Compound & System & Method & Remark & Result \\
\hline
cubic SrTiO$_3$ & vanadium at the Sr position & r2SCAN & - & Bader charge of the V atom (defect charge +3) 2.29 e; Bader charge of the V atom (defect charge +2) 2.10 e; Bader charge of the V atom (defect charge +1) 1.88 e; Bader charge of the V atom (defect charge 0) 1.58 e \\
one Hf atom filling a single Si vacancy 3.3 Å beneath the Ni/Si-terminated (010) facet of NiSi & lattice parameters b < a < c & BEEF-vdW on rescaled rev-vdW-DF2 geometries & the same calculation in rev-vdW-DF2 missed its lab check on pure metals & substitution energy (Hf taken from solid Hf, Si returned to solid Si) 0.31 eV; segregation energy (from the like site 5.0 Å deep, negative if this site is favored) -0.46 eV \\